Calculations on a neutral In vacancy in Ba3InS4Cl [I4/mcm] (36-atom cell) with r²SCAN yield a net spin moment of the cell of 1 μB and a largest spin moment on one atom of 0.428 μB.
With r²SCAN, we obtain for Mn substituting for Rh in V3RhAu [I4mm] (1 in 5) (remark: doubtful) a substitution energy of 0.67 eV.